Simulation summary

OH-covered bixbyite-type In2O3(111) with 3.4 nm⁻² bridge-bonded OH, after one-for-one Cl-for-OH exchange of 2.3 OH nm⁻², reaction OH(surface) + HCl(g) → Cl(surface) + H2O(g), simulation cell with a 1.78 nm² cross-section parallel to the surface
functional: RPBE//r2SCAN+rVV10
remark: not checked against measurements
mean reaction energy (from zero up to this coverage): -0.74 eV
mean reaction energy (from 1.1 per nm² up to this coverage): -0.61 eV

Br-covered RuAl(110) at a coverage of 4.0 Br atoms/nm², starting from the clean surface, reaction HBr(g) → Br(surface) + 1/2 H2(g), simulation cell with a 1.00 nm² cross-section parallel to the surface
functional: RPBE//r2SCAN+rVV10
remark: r2SCAN+rVV10 missed its lab check; r2SCAN+rVV10's magnetism here may be an artefact
mean reaction energy (from zero up to this coverage): -1.19 eV

Al(100) surface carrying 0.8 adsorbed fluorine atoms per nm², with no termination before adsorption, reaction F(g) → F(surface), simulation cell with a 1.27 nm² cross-section parallel to the surface
functional: RPBE//r2SCAN+rVV10
remark: r2SCAN+rVV10 missed its lab check
mean reaction energy (from zero up to this coverage): -4.83 eV

hydroxylated rutile SnO2(110), with 4.7 terminal OH and 4.7 bridging OH per nm², after replacing 9.3 OH per nm² by Cl, reaction OH(surface) + 1/2 Cl2(g) → Cl(surface) + 1/2 O2(g) + 1/2 H2(g), simulation cell with a 1.29 nm² cross-section parallel to the surface
functional: RPBE//r2SCAN+rVV10
remark: not checked against measurements; sensitive to the slab's thickness
mean reaction energy (from zero up to this coverage): 1.58 eV

Cu(100) surface carrying 11.8 adsorbed bromine atoms per nm², with no termination before adsorption, reaction Br(g) → Br(surface), simulation cell with a 1.01 nm² cross-section parallel to the surface
functional: r2SCAN+rVV10
remark: this method missed its lab check; a rebuilt layer, which a real surface needn't reach
mean reaction energy (from zero up to this coverage): -2.78 eV

Pd(111) surface carrying 5.1 adsorbed hydrogen atoms per nm², with no termination before adsorption, reaction H(g) → H(surface), simulation cell with a 0.79 nm² cross-section parallel to the surface
functional: RPBE//r2SCAN+rVV10
remark: r2SCAN+rVV10 missed its lab check; its electronic state is in doubt; r2SCAN+rVV10's magnetism here may be an artefact
mean reaction energy (from zero up to this coverage): -2.66 eV

TiN(111), with a full layer of O in the places of the next N, after adsorbing 3.2 Cl per nm², reaction 1/2 Cl2(g) → Cl(surface), simulation cell with a 0.93 nm² cross-section parallel to the surface
functional: RPBE//r2SCAN+rVV10
remark: not checked against measurements; a rebuilt layer, which a real surface needn't reach
mean reaction energy (from zero up to this coverage): -2.07 eV

Br-exchanged Si(110):H (one H per top Si atom) with 7.2 H per nm² converted to Br, reaction H(surface) + HBr(g) → Br(surface) + H2(g), simulation cell with a 1.25 nm² cross-section parallel to the surface
functional: r2SCAN+rVV10
remark: this method missed its lab check on metals; a rebuilt layer, which a real surface needn't reach
mean reaction energy (from zero up to this coverage): -0.72 eV
mean reaction energy (from 4.8 per nm² up to this coverage): -0.46 eV

rearranged form of amorphous Al2O3 with OH, after replacing 0.9 OH per nm² by F, reaction OH(surface) + HF(g) → F(surface) + H2O(g), 1.11 nm² cell
functional: RPBE//r2SCAN+rVV10
remark: not checked against measurements; one patch of a glass that a learned potential made
mean reaction energy (from zero up to this coverage): -0.64 eV

hydroxylated m-HfO2(-111) (2.3 terminal and 2.3 bridging OH nm⁻²) after exchange of 3.1 OH nm⁻² for F, reaction OH(surface) + HF(g) → F(surface) + H2O(g), simulation cell with a 1.31 nm² cross-section parallel to the surface
functional: r2SCAN+rVV10
remark: not checked against measurements
mean reaction energy (from zero up to this coverage): -0.47 eV
mean reaction energy (from 1.5 per nm² up to this coverage): -0.37 eV

Ru(0001) surface carrying 15.9 adsorbed fluorine atoms per nm², with no termination before adsorption, reaction HF(g) → F(surface) + 1/2 H2(g), simulation cell with a 0.76 nm² cross-section parallel to the surface
functional: RPBE//r2SCAN+rVV10
remark: r2SCAN+rVV10 missed its lab check
mean reaction energy (from zero up to this coverage): 0.49 eV

H adsorbed on clean Ge(100)-p(2×2) with tilted dimers, 6.3 atoms/nm², reaction 1/2 H2(g) → H(surface), simulation cell with a 1.28 nm² cross-section parallel to the surface
functional: RPBE//r2SCAN+rVV10
remark: r2SCAN+rVV10 missed its lab check on metals
mean reaction energy (from zero up to this coverage): -0.38 eV
mean reaction energy (from 4.7 per nm² up to this coverage): -0.40 eV

initially pristine (10-10) surface of β-Si3N4 in which 1.5 nitrogen atoms per nm² have each been exchanged for 3 Cl, reaction N(surface) + 3 HCl(g) → 3 Cl(surface) + NH3(g), simulation cell with a 1.32 nm² cross-section parallel to the surface
functional: RPBE//r2SCAN+rVV10
remark: not checked against measurements; a rebuilt layer, which a real surface needn't reach
mean reaction energy (from zero up to this coverage): -4.65 eV
mean reaction energy (from 0.8 per nm² up to this coverage): -2.24 eV

initially clean wurtzite ZnO (10-10) with 0.7 O per nm² replaced by Cl at 2 Cl per O, reaction O(surface) + 2 HCl(g) → 2 Cl(surface) + H2O(g), simulation cell with a 1.34 nm² cross-section parallel to the surface
functional: rev-vdW-DF2//r2SCAN+rVV10
remark: not checked against measurements
mean reaction energy (from zero up to this coverage): -2.25 eV

Mo(100) surface carrying 15.2 adsorbed fluorine atoms per nm², with no termination before adsorption, reaction HF(g) → F(surface) + 1/2 H2(g), simulation cell with a 0.79 nm² cross-section parallel to the surface
functional: rev-vdW-DF2//r2SCAN+rVV10
remark: r2SCAN+rVV10 missed its lab check; r2SCAN+rVV10's magnetism here may be an artefact
mean reaction energy (from zero up to this coverage): -1.25 eV

rearranged form of fluorinated β-Ga2O3(010), with terminal F and bridging F, after replacing 1.5 O per nm² by 2 F each, reaction O(surface) + 2 HF(g) → 2 F(surface) + H2O(g), simulation cell with a 1.37 nm² cross-section parallel to the surface
functional: RPBE//r2SCAN+rVV10
remark: not checked against measurements
mean reaction energy (from zero up to this coverage): -0.54 eV
mean reaction energy (from 0.7 per nm² up to this coverage): -0.94 eV

diamond (100) surface, initially bare with (2×1) symmetric dimers, with 4.0 × 10¹⁴ F atoms/cm² adsorbed, reaction HF(g) → F(surface) + 1/2 H2(g), simulation cell with a 1.01 nm² cross-section parallel to the surface
functional: RPBE//r2SCAN+rVV10
remark: r2SCAN+rVV10 missed its lab check on metals; r2SCAN+rVV10's magnetism here may be an artefact
mean reaction energy (from zero up to this coverage): -0.80 eV

Ag(111) surface carrying 10.4 adsorbed iodine atoms per nm², with no termination before adsorption, reaction I(g) → I(surface), simulation cell with a 0.86 nm² cross-section parallel to the surface
functional: rev-vdW-DF2//r2SCAN+rVV10
remark: r2SCAN+rVV10 missed its lab check; a rebuilt layer, which a real surface needn't reach
mean reaction energy (from zero up to this coverage): -2.12 eV

initially bare Ni(111), after adsorbing 14.4 Cl per nm², reaction HCl(g) → Cl(surface) + 1/2 H2(g), 0.62 nm² cell
functional: r2SCAN+rVV10
remark: this method missed its lab check; a rebuilt layer, which a real surface needn't reach; its electronic state is in doubt
mean reaction energy (from zero up to this coverage): -0.76 eV

Si0.5Ge0.5(100)-(2×1), with one H on each dimer atom, after replacing 3.3 H per nm² by F, reaction H(surface) + HF(g) → F(surface) + H2(g), 1.23 nm² cell
functional: RPBE//r2SCAN+rVV10
remark: r2SCAN+rVV10 missed its lab check on metals; one random arrangement of the alloy
mean reaction energy (from zero up to this coverage): -0.86 eV
mean reaction energy (from 1.6 per nm² up to this coverage): -0.86 eV

W(110) surface carrying 21.2 adsorbed oxygen atoms per nm², with no termination before adsorption, reaction O(g) → O(surface), simulation cell with a 0.85 nm² cross-section parallel to the surface
functional: r2SCAN+rVV10
remark: this method missed its lab check; a rebuilt layer, which a real surface needn't reach; this coverage is unstable against its neighbours, or a lower structure was missed
mean reaction energy (from zero up to this coverage): -6.48 eV

OH-covered m-ZrO2(-111) with 4.5 nm⁻² bridge-bonded OH, after one-for-one F-for-OH exchange of 4.5 OH nm⁻², reaction OH(surface) + HF(g) → F(surface) + H2O(g), simulation cell with a 1.33 nm² cross-section parallel to the surface
functional: rev-vdW-DF2//r2SCAN+rVV10
remark: not checked against measurements
mean reaction energy (from zero up to this coverage): -0.45 eV
mean reaction energy (from 3.0 per nm² up to this coverage): -0.38 eV

formerly bare AlN(10-10) after exchanging 6.5 N per nm² for F at 3 F per N, reaction N(surface) + 3 HF(g) → 3 F(surface) + NH3(g), simulation cell with a 0.93 nm² cross-section parallel to the surface
functional: r2SCAN+rVV10
remark: not checked against measurements; a rebuilt layer, which a real surface needn't reach
mean reaction energy (from zero up to this coverage): -5.27 eV
mean reaction energy (from 4.3 per nm² up to this coverage): -4.36 eV

F-covered GaN(10-10) at a coverage of 6.1 F atoms/nm², starting from the clean surface, reaction F(g) → F(surface), simulation cell with a 0.99 nm² cross-section parallel to the surface
functional: HSE06//r2SCAN+rVV10
remark: not checked against measurements; a rebuilt layer, which a real surface needn't reach
mean reaction energy (from zero up to this coverage): -3.95 eV

H-covered InP(110) at a coverage of 1.4 H atoms/nm², starting from the clean surface, reaction 1/2 H2(g) → H(surface), simulation cell with a 1.47 nm² cross-section parallel to the surface
functional: RPA@PBEsol//r2SCAN+rVV10
remark: r2SCAN+rVV10 missed its lab check on metals
mean reaction energy (from zero up to this coverage): -0.10 eV

initially bare NiAl(110), after adsorbing 4.3 N per nm², reaction 1/2 N2(g) → N(surface), 0.92 nm² cell
functional: rev-vdW-DF2//r2SCAN+rVV10
remark: r2SCAN+rVV10 missed its lab check; a rebuilt layer, which a real surface needn't reach
mean reaction energy (from zero up to this coverage): -0.27 eV
mean reaction energy (from 1.1 per nm² up to this coverage): -0.23 eV

a-SiO2 with surface OH (rearranged structure) after OH → F exchange at 1.4 sites/nm², reaction OH(surface) + 1/2 F2(g) → F(surface) + 1/2 O2(g) + 1/2 H2(g), simulation cell with a 1.45 nm² cross-section parallel to the surface
functional: r2SCAN+rVV10
remark: not checked against measurements; one patch of a glass that a learned potential made
mean reaction energy (from zero up to this coverage): -0.70 eV

initially clean bixbyite Y2O3(111) after adsorption of 3.1 HCl/nm², reaction HCl(g) → HCl(surface, split or whole), simulation cell with a 1.94 nm² cross-section parallel to the surface
functional: HSE06//r2SCAN+rVV10
remark: not checked against measurements; a rebuilt layer, which a real surface needn't reach
mean reaction energy (from zero up to this coverage): -2.57 eV
mean reaction energy (from 1.5 per nm² up to this coverage): -2.03 eV

InGaZnO4 (amorphous, initially bare) after 2-for-1 substitution of Cl for O at 3.4 O sites per square nanometer, reaction O(surface) + Cl2(g) → 2 Cl(surface) + 1/2 O2(g), simulation cell with a 1.16 nm² cross-section parallel to the surface
functional: RPBE//r2SCAN+rVV10
remark: not checked against measurements; a rebuilt layer, which a real surface needn't reach; one patch of a glass that a learned potential made
mean reaction energy (from zero up to this coverage): -1.13 eV

initially bare NiSi(010), in the setting Pnma, whose b is the shortest axis, after adsorbing 10.6 Cl per nm², reaction 1/2 Cl2(g) → Cl(surface), 1.13 nm² cell
functional: rev-vdW-DF2//r2SCAN+rVV10
remark: not checked against measurements; a rebuilt layer, which a real surface needn't reach; the starting surface has a lower form
mean reaction energy (from zero up to this coverage): -1.85 eV
mean reaction energy (from 7.1 per nm² up to this coverage): -1.54 eV

rutile TiO2 with 7.8 substitutions per nm² (2 Cl for one O) on its originally clean (110) facet, reaction O(surface) + Cl2(g) → 2 Cl(surface) + 1/2 O2(g), simulation cell with a 1.15 nm² cross-section parallel to the surface
functional: HSE06//r2SCAN+rVV10
remark: not checked against measurements; a rebuilt layer, which a real surface needn't reach; sensitive to the slab's thickness
mean reaction energy (from zero up to this coverage): 0.68 eV

Ir(111) surface carrying 11.8 adsorbed nitrogen atoms per nm², with no termination before adsorption, reaction NH3(g) → N(surface) + 3/2 H2(g), simulation cell with a 0.76 nm² cross-section parallel to the surface
functional: r2SCAN+rVV10
remark: this method missed its lab check
mean reaction energy (from zero up to this coverage): 1.46 eV